Simulation summary

According to vdW-DF-C09, a sheet of GaS (R-3m) (3 layers) has a conduction band minimum below the vacuum level of 3.8 eV.

According to LDA, Sc2Ni2SnTe (11-20) (R3m) (thickness t = 8.6 Å) has a conduction band minimum below the vacuum level of 4.0 eV.

At the r2SCAN+D3(BJ) level, In3P2Sb (100) (I-4m2) (thickness t = 8.8 Å) shows a conduction band minimum below the vacuum level of 4.0 eV.

According to PBE, the (11-20) surface of MgZnTe2 (P3m1) (11.2 Å film) has a conduction band minimum below the vacuum level of 3.5 eV.

At the PBE+D3(BJ) level, a sheet of BiSb3SeTe5 (Cm) (2 monolayers) (remark: doubtful) shows a conduction band minimum below the vacuum level of 4.3 eV.

According to PBEsol, zircon-type yttrium orthovanadate (100) (thickness t = 7.1 Å) has a conduction band minimum below the vacuum level of 4.2 eV.

At the r2SCAN+rVV10 level, In3PAsSb (100) (Imm2) (thickness t = 8.7 Å) shows a conduction band minimum below the vacuum level of 4.0 eV.

According to PBE+D3(BJ), rock salt barium sulfide (110) (Fm-3m) (thickness t = 6.7 Å) has a conduction band minimum below the vacuum level of 2.3 eV. Experimentally, BaS (cubic, Fm-3m) has an electron affinity of 0.84 eV (800 K).